Computed values

Ga dangling bond (backed by two As and one O) with added NH2 near the interface of Al2O3 on cation-terminated In0.5Ga0.5As(001), 0.4 Å into the In0.5Ga0.5As from interface 1, the upper cation-terminated (001) face of In0.5Ga0.5As against Al2O3 by DFT-r2SCAN (remark: one site in one model; the site was built around H, so may be tight; a lower structure may be missing; not checked against measurements) → ΔE_pass vs. N₂ and H₂ molecules, Fermi level at the In₀.₅Ga₀.₅As midgap (exothermic < 0) -1.44 eV, NH₃-based passivation reaction energy with 1/2 H₂ by-product (negative if exothermic), Fermi energy at mid-gap of In₀.₅Ga₀.₅As -0.45 eV
a Si dangling bond (backed by two Si and one O) with added NH2 near the interface of HfO2/SiO2 on Si(001), 0.5 Å into the Si from interface 4, the lower (001) face of Si against SiO2 by DFT-HSE06 (remark: one site in one model; the site was built around H, so may be tight; a lower structure may be missing; its depth differs with its charge; not checked against measurements) → passivation energy with atoms taken from or released to N₂ and H₂ molecules, EF at mid-gap of Si (negative exothermic) -2.79 eV, energy of passivation by NH₃ with elimination of 1/2 H₂ (EF midway between the Si VBM and CBM, negative if exothermic) -1.68 eV
V_O + NH complex near the a-HfO₂/a-SiO₂ interface, 5.5 Å into the amorphous SiO2 from interface 1 by HISS (remark: one site in one model; not checked against measurements) → ΔE_pass vs. gas-phase N₂ and H₂ molecules, negative if exothermic, EF at the mid-gap of a-HfO₂ -1.44 eV, NH₃ passivation energy with H₂ as by-product, negative when exothermic, Fermi level mid-gap in amorphous HfO₂ -0.21 eV